DFT results

## HfPdCu(110) (I4mm), thickness t = 11.9 Å
r²SCAN results
work function Φ: 4.40 eV

## Zr3TiMoC5 (Cm), neutral Mo on the Zr site (Mo_{Zr}) (site 1 of 3), 30-atom supercell
rev-vdW-DF2 results
mean density of states in a window of roughly ±0.4 eV centred on E_F: 0.294 states/eV per atom

## CaThI6 (C2/m)
r2SCAN+D3(BJ) results
calculated band-gap energy: 3.04 eV

## In3Ga3Se4Te2 (Cm), atomically thin sheet, 2L
r2SCAN+D3(BJ) results
effective mass of electrons: 0.16 m_e